DFT results

At the PBEsol on HSE06 geometries level, a pair made of a tantalum-on-hafnium substitution and an interstitial nitrogen atom in monoclinic HfO₂ (P2₁/c) (charge -3, spin 1/2, about C1 symmetry, nucleus: O with 1 Ta at 2.00 Å and 2 Hf at 2.03 Å, 2.0 Å from the atom with the most spin) shows a Fermi contact hyperfine coupling a_iso of ¹⁷O of -0.17 MHz, an anisotropic ¹⁷O hyperfine coupling constant b (A∥ = a + 2b) of -3.52 MHz, a C_Q(¹⁷O) of 1.94 MHz and an atomic spin population (Voronoi partitioning) of 0.035 electrons.

According to r2SCAN on HSE06 geometries, N on O's site next to Y on Zr's site in monoclinic ZrO2 (P21/c) (charge -1, spin 1/2, on the O site with 4 Zr at a mean 2.21 Å, about C1 symmetry, nucleus: O with 3 Zr at 2.14 to 2.21 Å and 1 Y at 2.25 Å, 2.75 Å from the atom with the most spin) (remark: this charge is never the stable one; in a test radical the isotropic part was over 25% off the all-electron value) has a Fermi contact hyperfine coupling a_iso of ¹⁷O of -7.49 MHz and an anisotropic ¹⁷O hyperfine coupling constant b (A∥ = a + 2b) of -4.47 MHz.

At the DD-PBE0 on HSE06 geometries level, Fe on Ga's site next to Ge on Ga's site in β-Ga2O3 (C2/m) (charge 0, spin 2, on the Ga site with 4 O at a mean 1.84 Å and the Ga site with 6 O at a mean 2.00 Å, about C1 symmetry, nucleus: O with 1 Ge at 1.73 Å, 1 Ga at 1.97 Å and 1 Fe at 2.13 Å, 2.13 Å from the atom with the most spin) shows a Fermi contact hyperfine coupling a_iso of ¹⁷O of -11.6 MHz, an anisotropic ¹⁷O hyperfine coupling constant b (A∥ = a + 2b) of -1.57 MHz, a C_Q(¹⁷O) of -6.59 MHz and an atomic spin population (Voronoi partitioning) of 0.036 electrons.

At the PBEsol on HSE06 geometries level, a pair made of an arsenic-on-germanium substitution and a nitrogen-on-oxygen substitution in rutile GeO₂ (P4₂/mnm) (charge +1, spin 1/2, about Cs symmetry, nucleus: O with 1 As at 1.85 Å and 2 Ge at 1.94 Å, 2.43 Å from the atom with the most spin) shows a Fermi contact hyperfine coupling a_iso of ¹⁷O of 4.09 MHz, an anisotropic ¹⁷O hyperfine coupling constant b (A∥ = a + 2b) of -2.67 MHz, a C_Q(¹⁷O) of 7.95 MHz and an atomic spin population (Voronoi partitioning) of 0.009 electrons.

According to HSE06, a pair made of a germanium-on-silicon substitution and an interstitial sodium atom in α-quartz SiO₂ (P3₂21) (charge 0, spin 1/2, about C1 symmetry, nucleus: O with 1 Si at 1.59 Å and 1 Ge at 1.82 Å, 1.82 Å from the atom with the most spin) (remark: this charge is never the stable one) has a Fermi contact hyperfine coupling a_iso of ¹⁷O of -127 MHz, an anisotropic ¹⁷O hyperfine coupling constant b (A∥ = a + 2b) of -27.5 MHz, an atomic spin population (Voronoi partitioning) of 0.167 electrons, a PAW-sphere s spin population of the atom of 0.015 electrons and an atomic p spin population ρ_p (PAW sphere) of 0.132 electrons.

According to HSE06, a pair made of a gallium-on-aluminum substitution and a vacancy on the aluminum sublattice in sapphire (Al₂O₃) (charge -2, spin 1/2, about C1 symmetry, nucleus: O with 4 Al at 1.86 to 2.04 Å, 2.48 Å from the atom with the most spin) has a Fermi contact hyperfine coupling a_iso of ¹⁷O of -18.5 MHz, an anisotropic ¹⁷O hyperfine coupling constant b (A∥ = a + 2b) of -20.7 MHz, a C_Q(¹⁷O) of -0.96 MHz, a η_EFG of 0.89, an atomic spin population (Voronoi partitioning) of 0.117 electrons and a PAW-sphere s spin population of the atom of 0.003 electrons.

At the r2SCAN on HSE06 geometries level, an iron-on-hafnium substitution in zircon-type HfSiO₄ (charge +1, spin 7/2, about C1 symmetry, nucleus: O with 1 Si at 1.61 Å and 1 Hf at 2.20 Å, 2.43 Å from the atom with the most spin) (remark: in a test radical the isotropic part was over 25% off the all-electron value) shows a Fermi contact hyperfine coupling a_iso of ¹⁷O of -14.1 MHz and an anisotropic ¹⁷O hyperfine coupling constant b (A∥ = a + 2b) of -7.34 MHz.

According to PBEsol on HSE06 geometries, a ruthenium-on-titanium substitution in antiferrodistortive SrTiO₃ (charge 0, spin 1, about C1 symmetry, nucleus: O with 1 Ru at 1.94 Å, 1 Ti at 1.99 Å and 2 Sr at 2.68 to 2.69 Å, 1.94 Å from the atom with the most spin) (remark: some of the distortion may be the host's own) has a Fermi contact hyperfine coupling a_iso of ¹⁷O of -0.82 MHz, an anisotropic ¹⁷O hyperfine coupling constant b (A∥ = a + 2b) of 5.97 MHz, a C_Q(¹⁷O) of -2.76 MHz and an atomic spin population (Voronoi partitioning) of 0.164 electrons.

At the r2SCAN on HSE06 geometries level, a pair made of a gallium-on-magnesium substitution and a vacancy on the magnesium sublattice in rock-salt MgO (charge +2, spin 3/2, about C2v symmetry, nucleus: O with 6 Mg at 2.09 to 2.14 Å, 5.12 Å from the atom with the most spin, mean of 2 alike) (remark: in a test radical the isotropic part was over 25% off the all-electron value) shows a Fermi contact hyperfine coupling a_iso of ¹⁷O of -1.63 MHz and an anisotropic ¹⁷O hyperfine coupling constant b (A∥ = a + 2b) of -2.34 MHz.

According to HSE06, a pair made of an oxygen-on-carbon substitution and a titanium-on-silicon substitution in 4H-SiC (4H polytype, charge -1, spin 1/2, on the hexagonal site of C and the quasi-cubic site of Si, about Cs symmetry, nucleus: O with 2 Si at 1.68 Å and 1 Ti at 2.04 Å, part of the defect, 2.04 Å from the atom with the most spin) has a Fermi contact hyperfine coupling a_iso of ¹⁷O of 10.2 MHz, an anisotropic ¹⁷O hyperfine coupling constant b (A∥ = a + 2b) of 0.65 MHz, an atomic spin population (Voronoi partitioning) of 0.002 electrons, a PAW-sphere s spin population of the atom of -0.001 electrons and an atomic p spin population ρ_p (PAW sphere) of -0.006 electrons.

At the PBEsol on HSE06 geometries level, a copper-on-lanthanum substitution in hexagonal La₂O₃ (P-3m1) (charge -1, spin 1/2, about Cs symmetry, nucleus: O with 1 Cu at 2.05 Å and 3 La at 2.35 to 2.38 Å, 2.05 Å from the atom with the most spin) shows a Fermi contact hyperfine coupling a_iso of ¹⁷O of -39.5 MHz, an anisotropic ¹⁷O hyperfine coupling constant b (A∥ = a + 2b) of -18.0 MHz, a C_Q(¹⁷O) of -3.68 MHz and an atomic spin population (Voronoi partitioning) of 0.117 electrons.

According to DD-PBE0 on HSE06 geometries, Y on Zr's site in HfZrO4 (Pc) (polar orthorhombic phase, Hf and Zr in alternate (001) planes, charge 0, spin 1/2, about C1 symmetry, nucleus: O with 2 Hf at 2.08 to 2.12 Å and 1 Zr at 2.21 Å, 2.71 Å from the atom with the most spin) (remark: a lower, rearranged state exists) has a Fermi contact hyperfine coupling a_iso of ¹⁷O of -7.51 MHz, an anisotropic ¹⁷O hyperfine coupling constant b (A∥ = a + 2b) of -9.40 MHz, a C_Q(¹⁷O) of 0.83 MHz and an atomic spin population (Voronoi partitioning) of 0.054 electrons.